Computed values

* Nb₄V₂C₃ (niobium vanadium carbide) (P31m, #157), (101̄0) face, film thickness 4.6 Å: HISS N(E) within ~0.2 eV of E_F 0.626 states/eV per atom
* rock-salt indium(III) arsenide, (110) face, film thickness 16.0 Å: HSE calculated bandgap 0.00 eV; vs measured: bulk InAs (zincblende, F-43m): band gap = 0.35 eV (300 K)
* Ti₈CN₄ (R3̄m, #166), V_Ti⁰ (4-fold site), 26-atom supercell, referenced to the pure elements: HSE (remark: doubtful: it includes the strain energy of another functional's geometry) E_f 4.18 eV
* K₂H₂Co₃V₂O₁₀ (C2/m, #12): r²SCAN N(E) within ~0.4 eV of E_F 0.017 states/eV per atom, maximum local spin moment 2.625 μ_B